At the ωB97M-V//ωB97X-D3(BJ) level, the gas-phase dissociation IrCl(NH2) → Ir(NH2) + Cl (remark: not checked against measurements; a ground state's spin is unsure) shows a bond cleavage energy at 0 K of 3.86 eV.
According to PBEsol ΔSCF on r²SCAN+rVV10 geometries, a Ru atom (bonded to 6 C, and to 2 O and Mo of the surface) of intact adsorbed (benzene)(1,3-cyclohexadiene)ruthenium on Mo(110), with half a layer of O in threefold hollows (2×1) (coverage 0.89 per nm²) (remark: not checked against measurements; partly dissociated, with a bond stretched by over 18%; at best metastable, as a reacted form is lower; less sure for a transition metal in a compound) has a core-level Ru 3d5/2 binding-energy shift (relative to Ru bonded to 10 C in gaseous Ru(C6H6)(chd), after adding the adsorbate-free surface's work function) of -0.38 eV.
At the RPBE//rev-vdW-DF2 level, the dissociation of adsorbed O2 into 2 O adatoms on Ir(111) with PF3 preadsorbed at 2.9 nm⁻² (1.03 nm² cell) (remark: any barrier to entering the layer is left out) shows an apparent activation energy relative to the gas-phase reactant of -0.59 eV.
At the DFT (PBEsol) level, the band of the Si-H stretch of SiH bonded to three Si (2 modes per cell) at the reacting site after the step N-H* + MoO2Cl2 → N-MoO2Cl* + HCl on Si(100)-(2×1) with 0.5 ML NH2 and 0.5 ML H (one of each on every dimer, NH2 all on one side of the row) (1.2 nm² cell) (remark: not checked against measurements; the product may have lower forms) shows an IR band intensity per simulation cell (electric field along the surface normal) of 13 km/mol.
According to a collision-limit estimate on ωB97M(2)//PBE0-D3(BJ), the gas-phase reaction Zr(MeCp)(NEt2)3 → Zr(MeCp)(NEt2)2 + NEt2 (remark: not checked against measurements) has a common logarithm of an upper bound on the high-pressure-limit rate constant in s⁻¹ at 200 °C of -17.3, a common logarithm of an upper bound on the high-pressure-limit rate constant in s⁻¹ at 300 °C of -10.6 and a common logarithm of an upper bound on the high-pressure-limit rate constant in s⁻¹ at 400 °C of -6.0.
At the scalar-relativistic r²SCAN level, an isolated Cu⁰–Ge⁰ atom pair (lowest electronic state found) shows a ΔE from the lowest to the next-lowest electronic configuration found at R = 0.25 Å of 0.93 eV, a ΔE from the lowest to the next-lowest electronic configuration found at R = 0.3 Å of 0.94 eV, a ΔE from the lowest to the next-lowest electronic configuration found at R = 0.35 Å of 0.92 eV, a ΔE from the lowest to the next-lowest electronic configuration found at R = 0.4 Å of 0.20 eV, a ΔE from the lowest to the next-lowest electronic configuration found at R = 0.45 Å of 0.28 eV and a ΔE from the lowest to the next-lowest electronic configuration found at R = 0.8 Å of 0.93 eV.
According to r2SCAN meta-GGA, an O atom (bonded to 2 In, 1 Ga and 1 Zn at 2.03 to 2.21 Å) in amorphous In-Ga-Zn-O (In:Ga:Zn = 1:4:1) (defect-free, quenched sample 2) (remark: such values missed their lab check; a learned potential made the glass) has a ¹⁷O quadrupole coupling C_Q (eQV_zz/h) of -3.52 MHz and an asymmetry parameter η of the electric field gradient tensor of 0.58.
According to transition-state theory with Eckart tunneling on ωB97M-V//ωB97X-D3(BJ), OsO4 + SiH4 → OsH(O)3(SiH3O) (addition, gas phase) (remark: not checked against measurements; may be far slower at low pressure) has a log10 P_rxn (per collision, T = 100 °C, high-pressure limit) of -22.8, a log10 P_rxn (per collision, T = 200 °C, high-pressure limit) of -18.6, a log10 P_rxn (per collision, T = 300 °C, high-pressure limit) of -15.9 and a log10 P_rxn (per collision, T = 400 °C, high-pressure limit) of -14.0.